{"compound": "hydroxylated (101) face of α-cristobalite SiO2 with 4.9 OH nm⁻² present as single silanols", "system": "band of the Si-O stretch of OH bonded to Si (mixed with the bend of OH bonded to Si; motion of the slab's own bonds; 5 modes per cell) at the reacting site before the step Y-O-H* + HfCl4 → Y-O-HfCl3* + HCl (earlier: YCp3 binds at O-H and loses Cp as CpH, then H2O replaces the grafted group's Cp with OH, releasing CpH (twice)), 1.6 nm² cell", "method": "r2SCAN+rVV10", "remark": "such values missed their lab check in r2SCAN+rVV10; one OH had gained or lost an atom beforehand, which the equation doesn't show; noisy force constants", "harmonic wavenumber of the lowest mode in the band [1/cm]": 882, "ω_harm (highest mode of the band) [1/cm]": 954, "harmonic vibrational frequency for an electric field normal to the surface [1/cm]": 938, "band position (harmonic, electric vector parallel to the surface) [1/cm]": 907}